The Mg-Ca pair (MgGa–CaGa) in hexagonal GaN (charge 0, spin 1, about C1 symmetry, nucleus: N with 2 Ga at 1.93 Å, 1 Mg at 2.09 Å and 1 Ca at 2.23 Å, with the most spin) was studied in r2SCAN on HSE06 geometries (remark: in a test radical the isotropic part was over 25% off the all-electron value), where its ¹⁴N isotropic hyperfine coupling constant equals 22.3 MHz and its nitrogen-14 anisotropic hyperfine parameter (A∥ − a)/2 equals 17.1 MHz.

The vacancy-Zr pair (VN–ZrAl) in wurtzite AlN (charge -1, spin 1/2, about Cs symmetry, nucleus: N with 4 Al at 1.87 to 1.95 Å, 3.52 Å from the atom with the most spin, mean of 2 alike) was studied in PBEsol on HSE06 geometries, where its ¹⁴N isotropic hyperfine coupling constant equals 22.5 MHz, its nitrogen-14 anisotropic hyperfine parameter (A∥ − a)/2 equals 2.35 MHz and its local spin population from Voronoi analysis equals 0.058 electrons.

Within DD-PBE0 on HSE06 geometries, the vacancy-C pair (VB–CB) in h-BN (at the measured lattice, charge -1, spin 1/2, about Cs symmetry, nucleus: N with 2 B at 1.38 to 1.40 Å, 2.52 Å from the atom with the most spin) is found to have a ¹⁴N isotropic hyperfine coupling constant of 98.1 MHz, a nitrogen-14 anisotropic hyperfine parameter (A∥ − a)/2 of 21.4 MHz, a ¹⁴N NQCC of -0.84 MHz and a local spin population from Voronoi analysis of 0.434 electrons.